Within r2SCAN, charge-compensated Gd/Ga co-doped polar orthorhombic Hf0.5Zr0.5O2 (Pca2_1) with Gd on 6.25% and Ga on 6.25% of cation sites and vacancies on 3.12% of O sites (stress-free, one quasi-random Hf14Zr14Gd2Ga2O62 cell, uniform polarization reversal with oxygen crossing the cation planes, through Pbcm) (remark: the same calculation in r2SCAN+rVV10 missed its lab check; includes an atom's hop to another site; real films switch at far lower fields) is found to have an intrinsic coercive field from max. dE/dP along the path, forward switching of 21.5 MV/cm and an intrinsic Ec from the steepest slope of the path (backward) of 16.2 MV/cm.
The reaction Si-O + HF → Si-F + H-O of one molecule with one Si-O bond in borosilicate glass with four B to 15 Si (modelled as Si30B8O72) (at the bond with the lowest transition state found) was studied in PBE0-D3(BJ) on r2SCAN+rVV10 geometries (remark: barely checked against measurements; the glass is a bond-switching model; probably about 0.2 eV too low, to judge by coupled cluster on molecules), where its reaction barrier measured from the molecule's most stable state beside the bond equals 1.15 eV.
Within optB88-vdW//r2SCAN+rVV10, a full inhibitor layer of acetic acid (bound by AcOH → C2H3O2* + ½ H2) on W (110), bare (1.48 nm² cell, 7.4 molecules per nm²) (remark: r2SCAN+rVV10 missed its lab check on layers' densities and losses) is found to have an average ΔE of reaction per molecule of -2.19 eV and a reaction energy of putting back the most weakly held molecule of -0.67 eV.
The band of the bend of SiH bonded to three Si (2 modes per cell) at the reacting site before the step Si-H* + HfCl4 → Si-HfCl3* + HCl on hydrogen-terminated silicon (100)-(2×1) with one hydrogen atom at each end of every dimer (1.2 nm² cell) was studied in rev-vdW-DF2, where its mean harmonic wavenumber weighted by IR intensity equals 592 cm-1.
Within DD-RSH-CAM + a hydrogenic model with r2SCAN's band mass, a Br substitutional on O (BrO) in corundum-type Ga2O3 (remark: the host's gap may be too wide; this method missed its lab check) is found to have a (+/0) level relative to the valence band maximum of 5.89 eV and a (+/0) level's depth below the conduction band minimum of 0.02 eV.
one Ag atom on free-standing monolayer 1H-MoS2 with two S vacancies, one in each face and as close as they can be, at 4% biaxial tension (where it lands, in a periodic sheet of 79 atoms) was studied in HSE06+rVV10 on r2SCAN+rVV10 geometries, where its highest occupied molecular orbital (HOMO) energy with respect to the vacuum on the atom's side of the sheet equals -5.93 eV and its LUMO level, with the atom-side vacuum level as zero equals -4.82 eV.
Within r2SCAN on HSE06 geometries, N on O's site next to interstitial H in monoclinic ZrO2 (P21/c) (charge -1, spin 1/2, on the O site with 3 Zr at a mean 2.09 Å, about C1 symmetry, nucleus: Zr with 6 O at 2.13 to 2.28 Å, 1 N at 2.17 Å and 1 H at 2.41 Å, with the most spin) (remark: this charge is never the stable one) is found to have a net unpaired spin inside the atomic Voronoi polyhedron of 0.256 electrons.
An O atom (bonded to 3 Ga at 1.87 to 1.90 Å) in low-density amorphous structure of InGaZnO4 at 4.75 grams per cubic centimetre (defect-free, quenched sample 6) was studied in LAK on r2SCAN geometries (remark: such values missed their lab check; a learned potential made the glass), where its ¹⁷O quadrupole coupling constant (C_Q) equals 5.34 MHz.
Within r2SCAN on r2SCAN+rVV10 geometries, an isolated TiO2(001) slab of 6 cation layers cleaved from bulk anatase (I41/amd) (2×2 cell, with 2 × (O added as a peroxide) on each face per 57 Å² cell) (remark: not checked against measurements; these methods wrongly put other TiO2 phases below rutile) is found to have a relative energy (bulk P42/mnm rutile plus free O2 at 0 K taken as zero) of 321.1 meV per cation and a relative energy of the corresponding bulk phase (bulk rutile, P42/mnm, taken as zero) of -42.5 meV per cation.
Within ωB97M-V//ωB97X-D3(BJ), the gas-phase dissociative ionization e⁻ + MoO2Cl2(py) → MoOCl2(py) + O⁺ + 2 e⁻ (py: pyridine) (remark: not checked against measurements; a ground state's spin is unsure) is found to have a 0 K thermochemical threshold energy of 18.99 eV.
Within HSE06 band edges on the r2SCAN+rVV10 line-up, the Ta(110)/wz-AlN(0001)/Ta(110) heterostructure under short-circuit conditions (8 cation planes thick, bcc Ta strained to fit the film, abrupt single-domain model) (remark: this method missed its lab check) is found to have a conduction-band offset from the electrode Fermi level (P away from the interface) of 2.16 eV, an electron barrier Φe at the interface with positive bound polarization charge of 2.83 eV, a hole injection barrier at the electrode from which the polarization points away of 3.53 eV and a p-type Schottky barrier with polarisation pointing towards the interface of 2.86 eV.
B1-structure GaN with O at an anion-site fraction of 12.5% and charge-compensating cation vacancies at a cation-site fraction of 4.17% (stress-free, Ga46N42O6 cell) was studied in PBEsol (remark: not checked against measurements), where its lattice constant a equals 4.231 Å.
Within r2SCAN+rVV10, the band of the rock of CH3 bonded to N (mixed with the symmetric N-C stretch of CH3 bonded to N; Si-N stretch of N bonded to two C and Si; the 5th highest in wavenumber of 6 such; one mode per cell) at the reacting site after the step O-H* + SiMe2(NMe2)2 → O-SiMe(NMe2)2* + CH4 on amorphous SiO2 with 4.1 OH per nm² (1.5 nm² cell) (remark: one small patch, and a learned potential made the glass; the product may have lower forms) is found to have a weight of the assigned motion in the band of 41 %.
polar orthorhombic (Pca21) Hf0.5Zr0.5O2 with Cr on 12.5% of the cation sites and compensating vacancies on 3.12% of the O sites (stress-free, one quasi-random Hf14Zr14Cr4O62 cell, single domain, axis 1 the long one and 3 along the polarization as counted from fluorite) was studied in r2SCAN+rVV10 (remark: not checked against measurements), where its elastic modulus C44 equals 85 GPa, its elastic modulus C55 equals 70 GPa and its elastic modulus C66 equals 115 GPa.
Within HSE06 on r2SCAN geometries, the Si primary knock-on atom (PKA) in hexagonal SiC (P6_3mc) (4H polytype, on one of the polytype's inequivalent sites, bonded to 4 C, 192-atom cell at 0 K, kicked along [0.71 0.07 -0.78 1], 22° from pointing at a bonded neighbour, on a line that passes 0.7 Å from the C atom 1.8 Å ahead, one trajectory after a recoil of 67.5 eV) (remark: not checked against measurements) is found to have a maximum potential energy along the trajectory relative to the perfect crystal of 51.90 eV.
Within r2SCAN, an O atom (bonded to 2 In and 1 Ga; 3.18 Å from the defect) at an O vacancy holding one H (charge -1; as H on metal; the missing O was bonded to 3 In and 1 Zn; nearest metals In at 1.9 Å, In at 2.2 Å, In at 2.2 Å, In at 2.4 Å and Zn at 2.9 Å) in amorphous multicomponent oxide with In, Ga and Zn cations in a mole ratio of 4:2:3 (remark: not checked against measurements; a learned potential made the glass; it may ionize in a larger cell; metals trap two of the electrons, and in HSE06 such forms are almost never as stable as charge +1; without the cell's charged background, about 0.2 eV higher per unit of positive charge; with the core hole its sign may differ) is found to have an initial-state contribution to the O 1s binding energy shift from the average over O atoms in the defect-free film of -0.76 eV and an O 1s binding energy shift without final-state effects, relative to the same atom in the absence of the defect of -0.47 eV.